Simulation summary

According to hybrid DFT (HSE06), a (001)-oriented surface of Pd₅S₂ (C2/c) (thickness t = 5.3 Å) (remark: doubtful: it includes the strain energy of another functional's geometry) has a surface energy of 0.7 J/m².
According to WC, the (10-10) surface of InSbTe2 (R-3m) (6.4 Å film) (remark: doubtful: it includes the strain energy of another functional's geometry) has a surface energy of 0.4 J/m².
According to DFT (r2SCAN), the (010) surface of HgZn2SSe2 (Cm) (4.0 Å film) has a surface energy of 0.3 J/m².
At the DFT (r2SCAN) level, a (001)-oriented surface of Rh₅Cr₂ (C2/c) (thickness t = 16.9 Å) (remark: doubtful) shows a surface energy of 1.7 J/m².
At the DFT (LDA) level, the (10-10) surface of NbIrIn (P-62m) (20.0 Å film) (remark: doubtful: it includes the strain energy of another functional's geometry) shows a surface energy of 2.5 J/m².
According to MACE-MPA-0 (machine-learned potential), a (001)-oriented surface of cubic zinc peroxide (thickness t = 4.9 Å) has a surface energy of 0.5 J/m².
According to DFT (PBEsol), the (100) surface of RuIr2Co (I4/mmm) (5.6 Å film) (remark: doubtful) has a surface energy of 3.4 J/m².
According to MS1, a (110)-oriented surface of ordered SnS₀.₂Se₀.₈ (I4/mmm) (thickness t = 11.8 Å) (remark: doubtful: it includes the strain energy of another functional's geometry) has a surface energy of 0.0 J/m².
According to DFT (PBEsol), the (100) surface of Pb5S2Se3 (Immm) (8.5 Å film) has a surface energy of 0.3 J/m².
According to r2SCAN+SOC, a (001)-oriented surface of W₈Nb₂Ta (C2/m) (thickness t = 6.9 Å) has a surface energy of 3.7 J/m².
At the r2SCAN+D4 level, a (100)-oriented surface of Ga₂In₃AsSb₄ (Imm2) (thickness t = 6.7 Å) shows a surface energy of 0.6 J/m².
According to DFT (r2SCAN), a (001)-oriented surface of Ni₂Ir (I4/mmm) (thickness t = 5.1 Å) has a surface energy of 2.4 J/m².
At the BLYP level, a (110)-oriented surface of Zn₄Ru (I4/m) (thickness t = 17.7 Å) (remark: doubtful: it includes the strain energy of another functional's geometry) shows a surface energy of 0.4 J/m².
At the DFT (r2SCAN) level, a (100)-oriented surface of AuCsH₃ (I4/mmm) (thickness t = 6.2 Å) shows a surface energy of 0.2 J/m².
At the rMS-RPBEl level, a (112̄0)-oriented surface of CrNaSe₂ (R3m) (thickness t = 9.3 Å) (remark: doubtful: it includes the strain energy of another functional's geometry) shows a surface energy of 0.6 J/m².
According to r2SCAN+SOC, a (100)-oriented surface of AgMgBaGe₂ (I4̄m2) (thickness t = 6.8 Å) (remark: doubtful: it includes the strain energy of another functional's geometry) has a surface energy of 0.9 J/m².